With DFT (LDA), we obtain for the (010) facet of orthorhombic Ba2IrPdIn4 (space group Amm2) (6.8 Å film) (remark: doubtful: it includes the strain energy of another functional's geometry) a specific surface energy of 1.05 J/m². With DFT-PBEsol, we obtain for the (110) facet of cubic VRhSb (space group F-43m) (6.4 Å film) a specific surface energy of 1.49 J/m². With DFT-PBEsol, we obtain for the (010) surface of ZrCoSi (space group P21/m) (5.7 Å film) a specific surface energy of 2.65 J/m². Calculations on the (010) facet of monoclinic CaAg3Ga3 (space group P21/m) (6.5 Å film) with hybrid DFT (HSE06) (remark: doubtful: it includes the strain energy of another functional's geometry) yield a specific surface energy of 0.77 J/m². Calculations on the (110) facet of quaternary Heusler CrFeCoGe (4.0 Å film) with SevenNet-0 (machine-learned potential) yield a specific surface energy of 1.90 J/m². With DFT-PBEsol, we obtain for the (001) facet of orthorhombic CoNi (space group Pnma) (9.9 Å film) a specific surface energy of 2.93 J/m². With WC, we obtain for the (110) facet of tetragonal ScPtCu (space group I4mm) (9.5 Å film) (remark: doubtful: it includes the strain energy of another functional's geometry) a specific surface energy of 1.51 J/m². With DFT (LDA), we obtain for the (110) facet of cubic YScAgCu (space group F-43m) (7.2 Å film) (remark: doubtful: it includes the strain energy of another functional's geometry) a specific surface energy of 1.48 J/m².